Calculated properties

rhombohedral lanthanum molybdenum nitride LaMoN3 (R3c) by r²SCAN => volumetric mass density 7.00 g/cc, atomisation energy per atom 5.88 eV atom⁻¹
monoclinic ordered ZrI1.5Br0.5 (P21/m) by r2SCAN+rVV10 => ΔHf -1.14 eV atom⁻¹
TlGaSn2Se6 (P1) by r²SCAN => ΔHf -0.52 eV atom⁻¹
cubic holmium platinum antimonide HoPtSb (F-43m) by GGA-PBE => average volume per atom 23.9 Å3/atom
LiSnF3 (P63mc) by HSE06+D3 => theoretical minimum direct energy gap 5.52 eV, volumetric mass density 4.53 g/cc, energy above the lowest-energy combination of other phases 35 meV atom⁻¹
double perovskite Ba2YBiO6 (Fm-3m) by HSE => theoretical E_gap 3.94 eV
SmBiO (P4/nmm) by the free ion's multiplets => effective magnetic moment of the free f ion at room temperature 1.6 μ_B
HfNiBe (Pnma) by r2SCAN, from the Fermi surface => average plasma frequency ωp 3.25 eV